Computed values

* wurtzite GaN, (Be_i–Li_Ga) defect complex, charge +1, spin 1/2, about Cs symmetry, nucleus: Ga with 4 N at 1.94 to 1.95 Å, 3.49 Å from the atom with the most spin: PBEsol on HSE06 geometries ⁶⁹Ga quadrupole coupling constant -1.12 MHz, net spin within the atom's Voronoi cell -0.001 electrons
* monoclinic Ga2O3, point defect Bi_Ga, charge +1, spin 1/2, on the Ga site with 6 O at a mean 2.00 Å, about Cs symmetry, nucleus: Ga with 6 O at 1.93 to 2.09 Å, 5.52 Å from the atom with the most spin, mean of 2 alike: r2SCAN on HSE06 geometries ⁶⁹Ga quadrupole coupling constant 11.5 MHz, net spin within the atom's Voronoi cell 0.001 electrons